Mn$_{3}$CdTe$_{4}$ in P$\bar{3}$m1, trigonal, +3% uniaxial strain along [11-20] by PBE (remark: not the ground state) -> calculated band gap 0.0 eV
Cd$_{2}$CaAs$_{2}$ in P$\bar{3}$m1, trigonal, -0.5% biaxial strain in the (0001) plane by SevenNet-0 (machine-learned potential) -> lowest optical phonon at the zone centre (negative if imaginary) 57.28 cm⁻¹